Calculated properties

| formula | space group | system | method | remark | isotropic hyperfine coupling constant of ⁶⁷Zn [MHz] | Zn-67 anisotropic HFCC A_dip (A∥ = A_iso + 2A_dip) [MHz] |
|---|---|---|---|---|---|---|
| wurtzite ZnO | P63mc | N on O's site next to N on O's site, charge +1, spin 1/2, about C1 symmetry, nucleus: Zn with 3 O at 1.92 to 1.93 Å and 1 N at 2.11 Å, 2.82 Å from the atom with the most spin | DD-PBE0 on HSE06 geometries | this charge is never the stable one; the isotropic part lacks core polarization | 26.6 | 3.12 |